Calculated properties

amorphous In-Ga-Zn oxide (In:Ga:Zn = 1:3:2), O atom (bonded to 2 Ga and 1 Zn at 1.83 to 1.95 Å), defect-free, quenched sample 2 by r2SCAN meta-GGA (remark: such values missed their lab check; a learned potential made the glass) -> quadrupole coupling C_Q of ¹⁷O 5.08 MHz, field-gradient asymmetry η 0.36
AlCl3 adsorbed on Si(100)-(2×1), with one Cl on each dimer atom, coverage 0.85 per nm², intact by HSE06-D3//r2SCAN+rVV10 (remark: not checked against measurements; counts from the monomer, though the vapour can be largely dimers) -> adsorption energy (negative if bound) -0.57 eV
clean (10-10)-oriented GaN surface, N atom (in C6H18HfN3; bonded to 2 C and Hf) of the adsorbed product of the step Hf(NMe2)4 → Hf(NMe2)3* + NMe2*, θ = 1.01 nm⁻² by r2SCAN ΔSCF on r2SCAN+rVV10 geometries (remark: not checked against measurements; the product may have lower forms) -> core-level N 1s binding-energy shift (relative to N bonded to 2 C and Hf in gaseous Hf(NMe2)4) 0.35 eV, initial-state part of the N 1s shift (relative to N bonded to 2 C and Hf in gaseous Hf(NMe2)4) 1.59 eV, final-state (screening) part of the N 1s shift (relative to N bonded to 2 C and Hf in gaseous Hf(NMe2)4) -1.24 eV
monoclinic HfO₂, O–O complex (Oᵢ–Oᵢ), charge +1, spin 1/2, about C1 symmetry, nucleus: Hf with 8 O at 2.08 to 2.26 Å, 2.21 Å from the atom with the most spin by r2SCAN on HSE06 geometries (remark: the isotropic part lacks core polarization) -> isotropic ¹⁷⁷Hf hyperfine coupling a -13.5 MHz, axial ¹⁷⁷Hf hyperfine coupling b (A∥ = a + 2b) -0.45 MHz
aqueous-phase reaction [Cd(H₂O)₇]²⁺ + C₃H₄N₂ → [Cd(C₃H₄N₂)(H₂O)₅]²⁺ + 2 H₂O, ligand, in any protonation state: pyrazole by ωB97M-V/SMD//B3LYP-D4 with 12 explicit outer waters plus a DLPNO-CCSD(T) correction found without them (remark: the same calculation in ωB97M-V/SMD missed its lab check; the method's mean absolute error on like measurements is 2.3 log units) -> log10 of the binding constant at 25 °C 4.1
Ti5Si3 (P63/mcm), 0.2 at.% excess Si by RPBE + transition-state theory with r2SCAN vibrations (remark: the same calculation in r2SCAN missed its lab check on diffusion in compounds; a lower path may exist) -> Arrhenius activation energy at 300 °C of the net-transport (not tracer) diffusivity of whole formula units (in the basal plane) 4.51 eV, log10 of the net-transport (not tracer) diffusivity of whole formula units in cm²/s at 100 °C (in the basal plane) -62.0, log10 of the net-transport (not tracer) diffusivity of whole formula units in cm²/s at 300 °C (in the basal plane) -40.7, log10 of the net-transport (not tracer) diffusivity of whole formula units in cm²/s at 400 °C (in the basal plane) -34.8
Nb₂B₃ (#63) by GGA-PBEsol (remark: not checked against measurements) -> squared Drude plasma energy (along a) 31.1 eV², squared Drude plasma energy (along b) 23.4 eV², squared Drude plasma energy (along c) 40.5 eV²
amorphous InGaZnO4 of low density (5.53 g/cm³), Ga atom (with a share of the trapped electrons; neighbours O at 1.85, 1.87 and 1.90 Å; nearest metal In at 2.65 Å; 1.79 Å from the defect) at an O vacancy (charge 0; the missing O was bonded to 3 In and 1 Ga; nearest metals In at 1.7 Å, Ga at 1.8 Å, In at 2.4 Å, In at 2.6 Å and Zn at 3.3 Å) by r2SCAN ΔSCF (remark: not checked against measurements; a learned potential made the glass) -> core-level Ga 2p binding-energy shift (relative to its element's mean in the defect-free film) -0.62 eV
amorphous Al₂O₃ surface at a coverage of 7.2 F atoms per nm², surface F atom (bonded to Al, and to Si of the adsorbate; 0.1 Å below the adsorbate-free surface's top heavy atom) beside reacted SiF4 (split into F3Si (on Al, F and O) and F (on Al)), θ = 0.90 nm⁻² by r2SCAN+rVV10 (remark: one small patch, and a learned potential made the glass; the surface is metastable, as it has a lower form; other products may be lower) -> bond length F-Al 1.72 Å, bond length F-Si (to the adsorbate) 2.01 Å
bare Mo(110), trimethylgallium adsorbed on a full inhibitor layer of aniline (bound by aniline → C6H6N* + ½ H2; 2.6 per nm²), 1.54 nm² cell by transition-state theory on r2SCAN+rVV10 (remark: not checked against measurements; with estimated vibrations) -> Arrhenius activation energy of molecular desorption (250 °C) 0.60 eV, log10 of the prefactor of molecular desorption in s⁻¹ (250 °C) 16.1, log10 of the rate constant of molecular desorption in s⁻¹ (150 °C) 9.0, log10 of the rate constant of molecular desorption in s⁻¹ (250 °C) 10.3, log10 of the rate constant of molecular desorption in s⁻¹ (350 °C) 11.2
dried amorphous SiO2, with strained, exposed Si and 1.4 free OH per nm², C atom (bonded to 3 H and O; one of 3 alike) of intact adsorbed Si(nPr)(OMe)3, coverage 0.69 per nm² by HSE06 ΔSCF on r2SCAN+rVV10 geometries (remark: not checked against measurements; one small patch, and a learned potential made the glass; the surface is metastable, as it has a lower form) -> core-level C 1s binding-energy shift (relative to C bonded to 3 H and O in gaseous Si(nPr)(OMe)3) 0.58 eV
ZrN (Fm-3m), free-standing 0.66 nm thick (111) film, 5 atomic layers, both faces Zr-terminated, 300 K, current along [10-1] by RPBE on rescaled r2SCAN geometries (remark: not checked against measurements) -> ballistic conductance per width (Fermi level shifted by -0.2 eV) 5.48 G₀/nm, ballistic conductance per width (Fermi level shifted by -0.1 eV) 5.76 G₀/nm, ballistic conductance per width (Fermi level shifted by +0.1 eV) 3.65 G₀/nm, ballistic conductance per width (Fermi level shifted by +0.2 eV) 4.62 G₀/nm
gas-phase reaction In(NEt2)3 + HF → InF(NEt2)2 + HNEt2 by ωB97M(2)//PBE0-D3(BJ) (remark: not checked against measurements) -> reaction enthalpy at 298 K -66.6 kJ/mol
amorphous multicomponent oxide with In, Ga and Zn cations in a mole ratio of 5:1:3, O atom (bonded to 4 In; 3.29 Å from the defect) at an O vacancy holding one H (charge -1; as H on metal; the missing O was bonded to 3 In and 1 Zn; nearest metals In at 1.7 Å, Zn at 2.1 Å, In at 2.5 Å, In at 2.6 Å and In at 3.4 Å) by LAK on r2SCAN geometries (remark: such values missed their lab check; a learned potential made the glass; it may ionize in a larger cell; metals trap two of the electrons, and in HSE06 such forms are almost never as stable as charge +1) -> quadrupole coupling C_Q of ¹⁷O 0.83 MHz
neutral Mg atom interacting with a neutral K atom in vacuum, b = 0 trajectory on the lowest electronic state found, as a function of relative translational energy by scalar-relativistic PBE0 (remark: not checked against measurements) -> distance of closest approach (at 1 eV) 2.593 Å, distance of closest approach (at 3 eV) 2.107 Å, distance of closest approach (at 10 eV) 1.592 Å, distance of closest approach (at 30 eV) 1.252 Å, distance of closest approach (at 100 eV) 0.903 Å, distance of closest approach (at 300 eV) 0.626 Å
amorphous multicomponent oxide with In, Ga and Zn cations in a mole ratio of 1:4:1, Ga atom (bonded to 5 O at 1.86 to 2.28 Å), undefected host, quenched structure no. 1 by HSE06 on r2SCAN geometries (remark: such values missed their lab check; a learned potential made the glass) -> quadrupole coupling C_Q of ⁷¹Ga -10.0 MHz
HfSi (Pnma), (010) surface, axes: 6.9 × 3.8 × 5.2 Å by RPBE//rev-vdW-DF2 (remark: not checked against measurements) -> surface energy 1.69 J/m²
H₂Se on clean Ru(0001), associative (non-dissociative) adsorption at 0.99 nm⁻² by RPBE (remark: at best metastable, as a reacted form is lower in r2SCAN+rVV10) -> shortest bond from adsorbate Se to surface Ru 2.55 Å
amorphous InZnO_x (In/Zn = 1/2), In atom (with a share of the trapped electrons; neighbours O at 2.13, 2.25, 2.28 and 2.32 Å; nearest metal Zn at 2.62 Å; 4.24 Å from the defect) at interstitial H (charge -1; as a hydroxyl; nearest metals Zn at 2.5 Å, Zn at 2.5 Å, Zn at 2.6 Å, Zn at 2.6 Å and In at 2.7 Å) by r2SCAN meta-GGA (remark: not checked against measurements; a learned potential made the glass; it may ionize in a larger cell; metals trap two of the electrons, and in HSE06 such forms are almost never as stable as charge +1; without the cell's charged background, about 0.2 eV higher per unit of positive charge; with the core hole its sign may differ) -> initial-state In 1s binding-energy shift (relative to its element's mean in the defect-free film) 0.24 eV, initial-state In 1s binding-energy shift (relative to the same atom without the defect) -0.01 eV
gaseous ReS2, name: rhenium disulfide by B2GP-PLYP-D3(BJ)//ωB97X-D3(BJ) (remark: the doublet is spin-contaminated, so the true gap may differ much) -> electronic energy of the doublet relative to the quartet 0.28 eV
Al₃Sc (#221), Si on Sc's site at the superlattice intrinsic stacking fault on (111), 1/3[-1-12] translation across the fault plane by PBEsol on r2SCAN geometries (remark: not checked against measurements) -> segregation energy (on the site nearest the fault plane, negative if bound) -0.389 eV
the gas-phase protolysis TaF5 + CH3OH → Ta(CH3O)F4 + HF by transition-state theory with Eckart tunneling on PW6B95-D3(BJ)//ωB97X-D3(BJ) (remark: the same calculation in ωB97M-V missed its lab check on rates; overstated, as the saddle lies below the reactants) -> log10 of the rate constant in cm³ molecule⁻¹ s⁻¹ (100 °C, high-pressure limit) -13.5, log10 of the rate constant in cm³ molecule⁻¹ s⁻¹ (200 °C, high-pressure limit) -13.6, log10 of the rate constant in cm³ molecule⁻¹ s⁻¹ (300 °C, high-pressure limit) -13.6, log10 of the rate constant in cm³ molecule⁻¹ s⁻¹ (400 °C, high-pressure limit) -13.6
Si₂H₆(a) + Br(a) → SiH₃SiH₂(a) + HBr(a) reaction on the Si-terminated (10-11) slab of hexagonal MoSi₂ by rev-vdW-DF2 (remark: not checked against measurements; the surface itself rearranges; a bond is so stretched that an adsorbate may be little more than its pieces) -> reaction energy (each species adsorbed separately) 0.45 eV
Rh (Fm-3m), Ru migration by the vacancy mechanism, on Rh's site, paired with a vacancy of Rh by RPBE on r2SCAN geometries (remark: not checked against measurements) -> migration barrier (in all three dimensions) 2.01 eV, top of the highest hop in which the guest moves (above the lowest guest-vacancy pair) 2.01 eV, solute-vacancy binding energy (positive if they attract) 0.00 eV